Simulation summary

- hydroxylated monoclinic HfO2(-111) (2.3 terminal and 2.3 bridging OH per nm²) with 0.8 HCl per nm² added, recoil ejection of Cl from the surface, momentum imparted along the outward normal to the topmost atom, Cl, held to the surface by 1 Cl-Hf bond, 1.31 nm² surface cell at 0 K: r2SCAN+rVV10 on r2SCAN geometries (remark: not checked against measurements) neutral Cl removal energy at frozen geometry 5.60 eV